First-principles data

[PBEsol on HSE06 geometries] ferroelectric orthorhombic hafnium oxide, complex of a F atom occupying an O lattice site and a La atom occupying a Hf lattice site (F_O–La_Hf), charge -1, spin 1/2, on the O site with 3 Hf at a mean 2.10 Å, about C1 symmetry, nucleus: F with 2 Hf at 2.15 to 2.17 Å and 1 La at 2.47 Å, part of the defect, 2.15 Å from the atom with the most spin (remark: this charge is never the stable one; the electron may be partly the host's own; in a test radical the isotropic part was over 25% off the all-electron value): isotropic part of the fluorine-19 hyperfine coupling = -2.24 MHz, anisotropic ¹⁹F hyperfine constant b (A∥ = a + 2b) = 3.44 MHz
[rev-vdW-DF2] Mo(110), with half a layer of O in threefold hollows (2×1), band of the Mo-N stretch of NH2 bonded to Mo and N (mixed with the skeletal bend at NH bonded to two Mo and N; one mode per cell) at the reacting site after the step N2H4 → NHNH2* + H* (N2H4 dissociates at a bond to H), 1.1 nm² cell (remark: not checked against measurements; the product may have lower forms): infrared intensity I_⊥ (per cell, field perpendicular to the surface plane) = 0.0 km/mol